DFT results

Calculations on C on Si's site next to interstitial H in diamond cubic Si in Fd-3m (in its lowest form at each charge) with DD-r2SCAN yield a relaxation volume (charge +1, Fermi level at the valence band top) of -9.9 Å³, a relaxation volume (charge +1, Fermi level at the conduction band bottom) of -12.6 Å³, a slope of the formation energy with tensile biaxial strain in the (001) plane (charge +1, Fermi level at the valence band top) of 78 meV/%, a slope of the formation energy with tensile strain under uniaxial stress along [110] (charge +1, Fermi level at the valence band top, minimum over orientations) of -5 meV/% and a slope of the formation energy with tensile strain under uniaxial stress along [110] (charge +1, Fermi level at the valence band top, maximum over orientations) of 77 meV/%.
Calculations on Cd on Hf's site in monoclinic HfO2 in P21/c (in its lowest form at each charge) with DD-r2SCAN (remark: not checked against measurements) yield a relaxation volume (charge 0) of 7.6 Å³, a slope of the formation energy with tensile biaxial strain in the (001) plane (charge 0) of -179 meV/% and a slope of the formation energy with tensile strain under uniaxial stress along [100] (charge 0) of -87 meV/%.
Calculations on a Ta interstitial defect in 4H-carborundum in P63mc, hexagonal (lowest formation energy configuration for each q) with HSE (remark: not checked against measurements) yield a relaxation volume (charge +3, Fermi level at the valence band top) of 17.9 Å³, a relaxation volume (charge +3, Fermi level at the conduction band bottom) of 19.1 Å³, a slope of the formation energy with tensile biaxial strain in the (001) plane (charge +3, Fermi level at the valence band top) of -485 meV/%, a slope of the formation energy with tensile strain under uniaxial stress along [100] (charge +3, Fermi level at the valence band top, minimum over orientations) of -207 meV/% and a slope of the formation energy with tensile strain under uniaxial stress along [100] (charge +3, Fermi level at the valence band top, maximum over orientations) of -184 meV/%.